Simulation summary

With DFT (LDA), we obtain for Sn2AsSe (R-3m) an electronic density of states near the Fermi level (within about 0.2 eV) of 0.537 states/eV per atom and an average Fermi velocity of 7.025 10⁵ m/s.
Calculations on tetragonal Ag2 Cd1 Pb1 Te4 (I4̄2m, No. 121) with DFT (LDA) yield a bulk modulus K of 47 GPa.
With MACE-MPA-0 (machine-learned potential), we obtain for SrZn4S5 (C2/m) an average volume per atom of 19 A^3/atom.
With DFT (PBEsol), we obtain for tetragonal Ag1 Al1 S4 Si1 (I4̄, No. 82) a directionally averaged long-wavelength refractive index of 2.470 and an optical anisotropy Δn (n_e − n_o) of -0.067.
Calculations on monoclinic Hf1 Mg2 O8 Sn1 Zn2 (C2/m, No. 12) with DFT (PBEsol) yield an average electron effective mass of 0.30 m0.
Calculations on orthorhombic Al3 Pt1 Rh1 Ru1 (Amm2, No. 38) (+3% biaxial strain in the (001) plane) with DFT (r2SCAN) yield a unit cell dimension a of 3.177 Å, a b-axis length of 4.303 Å, a c-axis lattice parameter of 12.26 Å, a density ρ of 9.508 g/cm3, an average nearest-neighbor distance of 2.574 Å and a min. Rh–1NN distance of 2.566 Å.
Calculations on orthorhombic As2 Ba1 Be1 Sr1 (Cmc2₁, No. 36) with DFT (r2SCAN) yield a bulk modulus K of 41 GPa.
Calculations on monoclinic Ge2 S3 Se1 (Pm, No. 6) with rVV10 yield a softest optical mode frequency at q = 0 (negative if unstable) of 83.25 1/cm.
With hybrid DFT (HSE06), we obtain for rhombohedral Al1 In1 Sb2 (R3m, No. 160) a calculated E_g^dir of 1.023 eV.
Calculations on hexagonal Al1 As1 C2 Hf4 (P6̄m2, No. 187) with DFT (PBEsol) yield a room-temperature resistivity of 27 micro-ohm cm.
With DFT (r2SCAN), we obtain for hexagonal Cu1 La1 Ni1 Si1 (P6₃mc, No. 186) a room-temperature resistivity of 38 micro-ohm cm.
Calculations on In3GaSe2S2 (Cm) (at 6 GPa) with DFT (LDA) yield an average volume per atom of 20 A^3/atom.
With HSE12s, we obtain for rhombohedral Cd1 Hg4 Se1 Te4 (R3m, No. 160) (+4.5% biaxial strain in the (11-20) plane) a calculated E_gap of 0.0 eV.
With PET-MAD-S 1.6+D3(BJ) (machine-learned potential), we obtain for trigonal Bi2 Br2 S1 Te1 (P3m1, No. 156) (on the lattice of Bi2STeCl2) (remark: without LO-TO splitting) a maximum zone-center phonon frequency (no LO-TO splitting) of 253 1/cm.
With SCAN, we obtain for tetragonal Mo4 Ru1 V1 (P4/mmm, No. 123) (on the lattice of Nb4VRu) an electronic density of states near the Fermi level (within about 0.2 eV) of 0.909 states/eV per atom.
Calculations on tetragonal Ag1 Ga1 Zr4 (I422, No. 97) with DFT (PBEsol) yield a bulk modulus K of 116 GPa.
With PET-MAD-S 1.6 (machine-learned potential), we obtain for chalcopyrite zinc silicon nitride an elastic stiffness c44 of 176.8 GPa, a Hill-averaged Poisson ratio of 0.253, an isotropic aggregate V_P of 8.626 km s⁻¹, an aggregate shear-wave velocity V_S of 4.958 km s⁻¹ and a Debye temperature from elastic constants of 755.2 K.
With DFT (r2SCAN), we obtain for rhombohedral I6 In2 La1 Na1 (R3, No. 146) a calculated E_g^dir of 2.747 eV.
With mBEEF, we obtain for Mo3S5Te (Cm) (remark: doubtful: it includes the strain energy of another functional's geometry) an E_form of -0.7 eV atom⁻¹.
With vdW-DF-C09, we obtain for tetragonal Ni1 P2 Pd1 Ru2 (P4̄m2, No. 115) an average volume per atom of 14 A^3/atom.
With vdW-DF-C09, we obtain for tetragonal Au1 Cd3 Rh2 Zn6 (I4mm, No. 107) (remark: doubtful: it includes the strain energy of another functional's geometry) an E_form of -0.1 eV atom⁻¹.
With MACE-MPA-0 (machine-learned potential), we obtain for orthorhombic Al3 Cu1 La1 (Fmm2, No. 42) an average volume per atom of 20 A^3/atom.
With DFT (LDA), we obtain for rhombohedral N1 S1 Sc2 (R3̄m, No. 166) an E_form of -2.2 eV atom⁻¹.
With PET-OMat-S (machine-learned potential), we obtain for Sr3BrCl5 (Amm2) (remark: without LO-TO splitting) a maximum zone-center phonon frequency (no LO-TO splitting) of 200 1/cm.